Computed values

Compound	Method	Energy relative to quartz [kJ/mol per T]
SiO2 zeolite TON at 313 K and 8 bar	PBE-D3(BJ)	7.45